Compound	Symmetry	Functional	Remark	Result
AlCu₂O₂ScTe₂	P4mm	MACE-MPA-0 (machine-learned potential)	doubtful: the cell is unstable against strain in DFT	elastic constant C11 132.1 GPa; elastic constant C12 43.04 GPa; elastic constant C13 13.17 GPa; elastic constant C33 52.47 GPa; elastic constant C44 -36.29 GPa
Na₂PS₄Tl	I-42m	SG4	-	elastic constant C11 50.11 GPa; elastic constant C12 17.61 GPa; elastic constant C13 15.51 GPa; elastic constant C33 32.84 GPa; elastic constant C44 4.20 GPa
GdScCu2O2Te2	P4mm	HSE06	-	elastic constant C11 165.3 GPa; elastic constant C12 46.58 GPa; elastic constant C13 49.42 GPa; elastic constant C33 116.8 GPa; elastic constant C44 -6.96 GPa; highest spin magnetic moment among all atomic sites 6.938 Bohr magnetons
MoRuAu	I4mm	GGA-PBEsol	doubtful: the cell is unstable against strain in DFT	elastic constant C11 228.7 GPa; elastic constant C12 322.2 GPa; elastic constant C13 178.5 GPa; elastic constant C33 319.6 GPa; elastic constant C44 115.0 GPa
Cu2TiF6	P-31m	PET-MAD-S 1.6+D3(BJ) (machine-learned potential)	doubtful: the cell is unstable against strain in DFT	elastic constant C11 94.53 GPa; elastic constant C12 91.93 GPa; elastic constant C13 90.63 GPa; elastic constant C33 129.3 GPa; elastic constant C44 -28.16 GPa
I₆Na₂Te	P-31m	MACE-MPA-0+D3(BJ) (machine-learned potential)	-	elastic constant C11 17.74 GPa; elastic constant C12 6.64 GPa; elastic constant C13 2.16 GPa; elastic constant C33 9.54 GPa; elastic constant C44 0.58 GPa
CdH₆IrK	F-43m	GGA-PBEsol	doubtful: the cell is unstable against strain in DFT	elastic constant C11 84.74 GPa; elastic constant C12 31.43 GPa; elastic constant C44 -58.96 GPa
Al₃AsIn₂N₄	R3m	PET-OMAD-S (machine-learned potential)	-	elastic constant C11 195.4 GPa; elastic constant C12 109.3 GPa; elastic constant C13 35.12 GPa; elastic constant C33 138.2 GPa; elastic constant C44 -155.7 GPa
HfInSe₂	R-3m	SevenNet-l3i5 (machine-learned potential)	-	elastic constant C11 59.26 GPa; elastic constant C12 22.37 GPa; elastic constant C13 7.31 GPa; elastic constant C33 88.25 GPa; elastic constant C44 -9.95 GPa
AuFORa	P4/nmm	PET-MAD-S 1.6 (machine-learned potential)	doubtful: it relaxed to a cell whose proportions differ from the given one's by over 8%	elastic constant C11 138.7 GPa; elastic constant C12 119.6 GPa; elastic constant C13 40.95 GPa; elastic constant C33 170.5 GPa; elastic constant C44 -5.28 GPa
Ba3P2O2Se6	P-3m1	MACE-MPA-0+D3(BJ) (machine-learned potential)	-	elastic constant C11 32.66 GPa; elastic constant C12 37.53 GPa; elastic constant C13 24.04 GPa; elastic constant C33 76.53 GPa; elastic constant C44 13.99 GPa
BiLaO₂Se	I4mm	MACE-MPA-0+D3(BJ) (machine-learned potential)	-	elastic constant C11 159.4 GPa; elastic constant C12 48.68 GPa; elastic constant C13 32.92 GPa; elastic constant C33 108.5 GPa; elastic constant C44 -14.15 GPa
AlNaS₂	P-4m2	GGA-PBEsol	-	elastic constant C11 95.81 GPa; elastic constant C12 10.51 GPa; elastic constant C13 32.69 GPa; elastic constant C33 82.67 GPa; elastic constant C44 -0.21 GPa
Cu2HgO4	I41/amd	PET-OMat-S (machine-learned potential)	-	elastic constant C11 145.8 GPa; elastic constant C12 30.53 GPa; elastic constant C13 28.70 GPa; elastic constant C33 41.76 GPa; elastic constant C44 13.45 GPa
Br₆IrKRb₂	Fm-3m	PET-OMAD-S (machine-learned potential)	-	elastic constant C11 42.70 GPa; elastic constant C12 5.07 GPa; elastic constant C44 -0.45 GPa; frequency of the highest optical mode at Γ in the computed cell 236.0 cm⁻¹
LiPSn	P6₃mc	PET-OMat-S (machine-learned potential)	-	elastic constant C11 56.10 GPa; elastic constant C12 81.54 GPa; elastic constant C13 4.72 GPa; elastic constant C33 58.78 GPa; elastic constant C44 8.04 GPa